First-principles data

formula	system	method	remark	result
amorphous InGaZnO_x (In/Ga/Zn molar ratio 4/2/3)	In atom (bonded to 5 O; 3.73 Å from the defect) at an O vacancy holding one H (charge +1; as H on metal; the missing O was bonded to 1 In, 1 Ga and 2 Zn; nearest metals Zn at 1.8 Å, Zn at 2.1 Å, In at 2.5 Å, Ga at 2.9 Å and Zn at 3.4 Å)	r2SCAN	such values missed their lab check, which had only other elements; a learned potential made the glass	¹¹⁵In quadrupole coupling C_Q (eQV_zz/h) 206 MHz; quadrupolar asymmetry 0.21
amorphous In-Ga-Zn oxide (In:Ga:Zn = 2:1:1)	In atom (bonded to 6 O; 3.82 Å from the defect) at an O vacancy holding one H (charge +1; as H on metal; the missing O was bonded to 3 In and 1 Ga; nearest metals In at 2.0 Å, Ga at 2.0 Å, In at 2.7 Å, In at 3.3 Å and Ga at 3.6 Å)	r2SCAN	such values missed their lab check, which had only other elements; a learned potential made the glass	¹¹⁵In quadrupole coupling C_Q (eQV_zz/h) -199 MHz; quadrupolar asymmetry 0.81
amorphous InGaZnO4 of low density (4.75 g/cm³)	In atom (bonded to 5 O; 3.96 Å from the defect) at interstitial H (charge -1; as a hydroxyl; nearest metals In at 2.5 Å, Zn at 2.6 Å, In at 2.8 Å, Zn at 2.8 Å and Zn at 2.8 Å)	LAK on r²SCAN geometries	such values missed their lab check, which had only other elements; a learned potential made the glass; metals trap two of the electrons, and in HSE06 such forms are almost never as stable as charge +1; includes a lasting rearrangement of the glass	¹¹⁵In quadrupole coupling C_Q (eQV_zz/h) -126 MHz
amorphous InGaZnO_x (In/Ga/Zn molar ratio 2/2/1)	In atom (bonded to 5 O at 2.02 to 2.30 Å), pristine structure from quench run 3	LAK on r²SCAN geometries	such values missed their lab check, which had only other elements; a learned potential made the glass	¹¹⁵In quadrupole coupling C_Q (eQV_zz/h) -243 MHz
amorphous In-Ga-Zn oxide (In:Ga:Zn = 5:1:3)	In atom (bonded to 5 O; 3.22 Å from the defect) at an O vacancy holding two H (charge +2; as one H on metal and a hydroxyl; the missing O was bonded to 3 In and 1 Zn; nearest metals In at 2.1 Å, In at 2.1 Å, In at 2.6 Å, Zn at 2.7 Å and In at 3.6 Å)	HSE06 on r²SCAN geometries	such values missed their lab check, which had only other elements; a learned potential made the glass; includes a lasting rearrangement of the glass	¹¹⁵In quadrupole coupling C_Q (eQV_zz/h) 361 MHz
non-crystalline In-Ga oxide of metal composition In:Ga = 1:2	In atom (bonded to 6 O; 3.96 Å from the defect) at an O vacancy holding one H (charge -1; as H on metal; the missing O was bonded to 1 In and 3 Ga; nearest metals In at 2.0 Å, Ga at 2.1 Å, Ga at 2.2 Å, Ga at 2.4 Å and Ga at 3.2 Å)	HSE06 on r²SCAN geometries	such values missed their lab check, which had only other elements; a learned potential made the glass; metals trap two of the electrons, and in HSE06 such forms are almost never as stable as charge +1; the sign means little, as η is near 1	¹¹⁵In quadrupole coupling C_Q (eQV_zz/h) 224 MHz
non-crystalline In-Zn oxide of metal composition In:Zn = 2:1	In atom (bonded to 6 O at 2.12 to 2.24 Å), pristine structure from quench run 1	r2SCAN	such values missed their lab check, which had only other elements; a learned potential made the glass	¹¹⁵In quadrupole coupling C_Q (eQV_zz/h) -111 MHz; quadrupolar asymmetry 0.71
amorphous In-Ga-Zn oxide (In:Ga:Zn = 4:1:1)	In atom (bonded to 6 O; 3.60 Å from the defect) at interstitial H (charge -1; as H on metal; nearest metals In at 1.9 Å, In at 2.1 Å, In at 2.9 Å, In at 3.0 Å and Zn at 3.4 Å)	HSE06 on r²SCAN geometries	such values missed their lab check, which had only other elements; a learned potential made the glass; usually not the lowest form at this charge; the sign means little, as η is near 1	¹¹⁵In quadrupole coupling C_Q (eQV_zz/h) -253 MHz
amorphous In-Ga-Zn oxide (In:Ga:Zn = 10:1:1)	In atom (bonded to 4 O at 2.04 to 2.17 Å), defect-free, quenched sample 2	r2SCAN	such values missed their lab check, which had only other elements; a learned potential made the glass	¹¹⁵In quadrupole coupling C_Q (eQV_zz/h) 259 MHz; quadrupolar asymmetry 0.65
amorphous In2O3	In atom (bonded to 6 O at 2.09 to 2.35 Å) (the lower in coupling of 2 such), defect-free, quenched sample 1	r²SCAN with semicore states	such values missed their lab check, which had only other elements; a learned potential made the glass	¹¹⁵In quadrupole coupling C_Q (eQV_zz/h) -170 MHz
amorphous InGaZnO_x (In/Ga/Zn molar ratio 3/1/2)	In atom (with a share of the trapped electrons; neighbours O at 2.07, 2.13, 2.27 and 2.34 Å; nearest metal In at 2.97 Å; 1.72 Å from the defect) at an O vacancy (charge 0; the missing O was bonded to 4 In; nearest metals In at 1.7 Å, In at 2.1 Å, In at 2.2 Å, In at 2.4 Å and Ga at 3.4 Å)	HSE06 on r²SCAN geometries	such values missed their lab check, which had only other elements; a learned potential made the glass; includes a lasting rearrangement of the glass; the sign means little, as η is near 1	¹¹⁵In quadrupole coupling C_Q (eQV_zz/h) -315 MHz; quadrupolar asymmetry 0.94
amorphous InGaZnO_x (In/Ga/Zn molar ratio 1/2/1)	In atom (with a share of the trapped electrons; neighbours O at 2.12, 2.14, 2.22, 2.31 and 2.52 Å; nearest metal Ga at 2.60 Å; 4.31 Å from the defect) at interstitial H (charge -1; as a hydroxyl; nearest metals Ga at 2.4 Å, In at 2.5 Å, Ga at 2.8 Å, Ga at 2.9 Å and In at 3.0 Å)	LAK on r²SCAN geometries	such values missed their lab check, which had only other elements; a learned potential made the glass; it may ionize in a larger cell; metals trap two of the electrons, and in HSE06 such forms are almost never as stable as charge +1; includes a lasting rearrangement of the glass	¹¹⁵In quadrupole coupling C_Q (eQV_zz/h) 322 MHz; quadrupolar asymmetry 0.61
non-crystalline In-Ga oxide of metal composition In:Ga = 3:1	In atom (neighbours O at 2.12, 2.14, 2.15, 2.19 and 2.56 Å; H at 1.82 Å; nearest metal In at 3.13 Å; 1.82 Å from the defect) at interstitial H (charge -1; as H on metal; nearest metals In at 1.8 Å, In at 1.9 Å, Ga at 3.1 Å, In at 3.2 Å and In at 3.4 Å)	r2SCAN	such values missed their lab check, which had only other elements; a learned potential made the glass; usually not the lowest form at this charge; includes a lasting rearrangement of the glass	¹¹⁵In quadrupole coupling C_Q (eQV_zz/h) 225 MHz; quadrupolar asymmetry 0.25
non-crystalline In-Zn oxide of metal composition In:Zn = 1:1	In atom (bonded to 6 O at 2.11 to 2.36 Å), pristine structure from quench run 3	r2SCAN	such values missed their lab check, which had only other elements; a learned potential made the glass	¹¹⁵In quadrupole coupling C_Q (eQV_zz/h) 204 MHz; quadrupolar asymmetry 0.32
non-crystalline In-Zn oxide of metal composition In:Zn = 1:2	In atom (bonded to 6 O; 3.99 Å from the defect) at an O vacancy (charge 0; the missing O was bonded to 3 In and 1 Zn; nearest metals In at 1.2 Å, Zn at 2.1 Å, In at 2.3 Å, In at 3.1 Å and In at 3.2 Å)	HSE06 on r²SCAN geometries	such values missed their lab check, which had only other elements; a learned potential made the glass; the structure isn't a minimum in HSE06	¹¹⁵In quadrupole coupling C_Q (eQV_zz/h) -197 MHz
amorphous InGaZnO_x (In/Ga/Zn molar ratio 2/1/2)	In atom (with a share of the trapped electrons; neighbours O at 2.15, 2.15, 2.17 and 2.20 Å; nearest metal Zn at 2.73 Å; 1.88 Å from the defect) at an O vacancy (charge 0; the missing O was bonded to 1 In, 1 Ga and 2 Zn; nearest metals Zn at 1.5 Å, Ga at 1.7 Å, In at 1.9 Å, Zn at 2.6 Å and Zn at 3.6 Å)	LAK on r²SCAN geometries	such values missed their lab check, which had only other elements; a learned potential made the glass	¹¹⁵In quadrupole coupling C_Q (eQV_zz/h) -79 MHz; quadrupolar asymmetry 0.54
amorphous In-Ga-Zn oxide (In:Ga:Zn = 3:1:1)	In atom (bonded to 5 O at 2.02 to 2.48 Å), defect-free, quenched sample 4	LAK on r²SCAN geometries	such values missed their lab check, which had only other elements; a learned potential made the glass	¹¹⁵In quadrupole coupling C_Q (eQV_zz/h) -259 MHz
non-crystalline In-Zn oxide of metal composition In:Zn = 1:3	In atom (bonded to 5 O; 3.69 Å from the defect) (the higher in coupling of 2 such) at an O vacancy holding one H (charge -1; as H on metal; the missing O was bonded to 1 In and 3 Zn; nearest metals Zn at 1.5 Å, Zn at 1.7 Å, Zn at 1.8 Å, Zn at 2.6 Å and Zn at 2.9 Å)	HSE06 on r²SCAN geometries	such values missed their lab check, which had only other elements; a learned potential made the glass; metals trap two of the electrons, and in HSE06 such forms are almost never as stable as charge +1	¹¹⁵In quadrupole coupling C_Q (eQV_zz/h) 290 MHz